First-principles data

r2SCAN+rVV10 predicts that 3-atom Mn cluster on the TiN(111) surface terminated with a monolayer of NH substituting for the next N layer (lowest-energy flat-lying configuration) (remark: its magnetic state differs between methods; an idealized termination) has a closest Mn···Mn contact within the cluster of 2.85 angstrom, a shortest distance to a surface N atom of 2.07 angstrom, a cluster charge by Bader (QTAIM) partitioning of 2.47 e, a m_s of the cluster (Hirshfeld, net) of 4.5 μB and an adhesion energy from a single-point free-cluster reference at the supported geometry (positive if bound) of 5.15 eV.
r2SCAN+rVV10 predicts that a cluster of 3 Mn atoms on the bare monoclinic HfO2(-111) surface (lowest-energy 3D or upright configuration) has a closest Mn···Mn contact within the cluster of 2.49 angstrom, a shortest distance to a surface O atom of 1.97 angstrom, a cluster charge by Bader (QTAIM) partitioning of 0.62 e, a m_s of the cluster (Hirshfeld, net) of 3.3 μB and an adhesion energy from a single-point free-cluster reference at the supported geometry (positive if bound) of 3.26 eV.
r2SCAN+rVV10 gives a 3-atom Mn cluster on monolayer MoS2 (lowest flat-lying form) (remark: its magnetic state differs between methods) a closest Mn···Mn contact within the cluster of 2.71 angstrom, a shortest distance to a surface S atom of 2.28 angstrom, a cluster charge by Bader (QTAIM) partitioning of 1.93 e, a m_s of the cluster (Hirshfeld, net) of 4.0 μB and an adhesion energy from a single-point free-cluster reference at the supported geometry (positive if bound) of 3.00 eV.
r2SCAN+rVV10 predicts that Mn_4 cluster on 1L-WS2 (lowest-energy 3D or upright configuration) has a closest Mn···Mn contact within the cluster of 2.64 angstrom, a shortest distance to a surface S atom of 2.37 angstrom, a cluster charge by Bader (QTAIM) partitioning of 1.57 e, a m_s of the cluster (Hirshfeld, net) of 8.2 μB and an adhesion energy from a single-point free-cluster reference at the supported geometry (positive if bound) of 2.07 eV.
r2SCAN+rVV10 predicts that a 4-atom Mn cluster on W(110) (lowest heaped or upright form) (remark: its magnetic state differs between methods) has a closest Mn···Mn contact within the cluster of 2.65 angstrom, a shortest distance to a surface W atom of 2.60 angstrom, a cluster charge by Bader (QTAIM) partitioning of 0.68 e, a m_s of the cluster (Hirshfeld, net) of 7.9 μB and an adhesion energy from a single-point free-cluster reference at the supported geometry (positive if bound) of 8.96 eV.
r2SCAN+rVV10 gives a 5-atom Mn cluster on α-cristobalite SiO2(101) with 4.9 single silanols per nm² (lowest flat-lying form) (remark: the program warned about an electronic state; the flat form isn't level) a closest Mn···Mn contact within the cluster of 2.57 angstrom, a shortest distance to a surface O atom of 2.18 angstrom, a cluster charge by Bader (QTAIM) partitioning of 0.34 e, a m_s of the cluster (Hirshfeld, net) of 12.8 μB and an adhesion energy from a single-point free-cluster reference at the supported geometry (positive if bound) of 1.27 eV.
r2SCAN+rVV10 gives 5-atom Mn cluster on the Cu(111) surface (lowest-energy 3D or upright configuration) a closest Mn···Mn contact within the cluster of 2.63 angstrom, a shortest distance to a surface Cu atom of 2.46 angstrom, a cluster charge by Bader (QTAIM) partitioning of 1.57 e, a m_s of the cluster (Hirshfeld, net) of 4.7 μB and an adhesion energy from a single-point free-cluster reference at the supported geometry (positive if bound) of 8.41 eV.
r2SCAN+rVV10 gives the clean AlN(10-10) surface with an adsorbed Mn_6 cluster (lowest-energy 3D or upright configuration) a closest Mn···Mn contact within the cluster of 2.61 angstrom, a shortest distance to a surface N atom of 1.98 angstrom, a cluster charge by Bader (QTAIM) partitioning of 1.52 e, a m_s of the cluster (Hirshfeld, net) of 0.1 μB and an adhesion energy from a single-point free-cluster reference at the supported geometry (positive if bound) of 10.40 eV.
r2SCAN+rVV10 predicts that the clean GaN(10-10) surface with an adsorbed Mn_5 cluster (lowest-energy flat-lying configuration) has a closest Mn···Mn contact within the cluster of 2.61 angstrom, a shortest distance to a surface N atom of 1.94 angstrom, a cluster charge by Bader (QTAIM) partitioning of 2.40 e, a m_s of the cluster (Hirshfeld, net) of 4.7 μB and an adhesion energy from a single-point free-cluster reference at the supported geometry (positive if bound) of 10.72 eV.
r2SCAN+rVV10 gives 5-atom Mn cluster on the Ru(0001) surface (lowest-energy flat-lying configuration) (remark: the program warned about an electronic state) a closest Mn···Mn contact within the cluster of 2.79 angstrom, a shortest distance to a surface Ru atom of 2.50 angstrom, a cluster charge by Bader (QTAIM) partitioning of 2.10 e, a m_s of the cluster (Hirshfeld, net) of 4.4 μB and an adhesion energy from a single-point free-cluster reference at the supported geometry (positive if bound) of 14.24 eV.